| Crystal | Symmetry | Case | Method | Substitution energy [eV] |
|---|---|---|---|---|
| CdHg₄Se₄Te | Imm2 | thallium substituting for mercury (site 4 of 4), 1 in 12 | DFT (PBE) | 0.20 |